r2SCAN meta-GGA run on ThGeSe [I4/mmm] finished: formation energy per atom = -1.45 eV atom⁻¹